- BaAgF6 (space group C2/m, no. 12): r2SCAN meta-GGA lattice parameter along the a axis 6.637 Å, unit-cell edge length b 7.660 Å, c 4.817 Å, calculated density 5.005 g/cm3, mean distance to the closest neighbouring atom 2.070 Å, β (conventional cell) 103.3 degrees
- In3GaPAs3 (010) surface (space group Cm, no. 8), 4.2 Å film: HSE06 hybrid DFT ionization energy 5.6 eV
- Rh2Pd (space group I4/mmm), (100) surface, 4.0 Å film: r2SCAN+SOC calculated band gap Eg 0.0 eV
- Zr4FeCo (space group I422), neutral Co-on-Fe antisite, 24-atom cell: r2SCAN meta-GGA average outward breathing displacement of the defect's nearest neighbours 0.004 Å, maximum host-atom displacement 0.038 Å
- YCr6Ge6 (space group P6/mmm), (10-11) surface, 3.9 Å film: MACE-MPA-0 (machine-learned potential) surface energy per unit area 1.5 J/m2
- Ca2Cu4ZnGe3 (space group P-4m2, no. 115), Ge_Ca^0, 30-atom cell: DFT (PBEsol) N(E) within ~0.4 eV of EF 0.395 states/eV per atom
- Cd5OS4 (space group I-4m2): r2SCAN+D3(BJ) calculated band gap Eg 1.2 eV
- Sc4Rh2CoZn (space group R-3m, no. 166), Ti_Sc (next to 1 Co, 4 Rh, 6 Sc and 3 Zn), 1 in 16: optB88-vdW N(E) within ~0.4 eV of EF 0.586 states/eV per atom
- Mo2ReSSe5 (space group Cm): HSE06+D3(BJ) calculated band gap Eg 0.0 eV
- Ba2SrAg (11-20) surface (space group R3m, no. 160), 9.0 Å film: r2SCAN meta-GGA mean distance to the closest neighbouring atom 3.514 Å, geometric slab thickness excluding atomic radii 7.324 Å, separation of the closest pair of atoms 3.131 Å
- MgZn2SSe2 (11-20) surface (space group P3m1, no. 156), 8.0 Å film: DFT-LDA electron affinity χ 4.0 eV
- Mg13Mn (space group C2/m), (100) surface, 12.3 Å film: r2SCAN meta-GGA (remark: not the ground state) N(E) within ~0.2 eV of EF 0.416 states/eV per atom, maximum site-projected spin moment 3.978 Bohr magnetons
- VRu3 (space group P63/mmc), (10-10) surface, 14.0 Å film: r2SCAN+SOC surface energy per unit area 2.5 J/m2
- ZrTa3Ir4Si4 (space group Pm): rev-vdW-DF2 N(E) within ~0.4 eV of EF 0.410 states/eV per atom
- NbIr (space group Pmma, no. 51): DFT-LDA (remark: doubtful: the average over energy may be far from the value at the Fermi level itself, and can even change the other way) N(E) within ~0.4 eV of EF 0.865 states/eV per atom
- Nb6C5N (10-10) surface (space group P-31m, no. 162), 9.2 Å film: DFT (PBEsol) surface energy per unit area 3.7 J/m2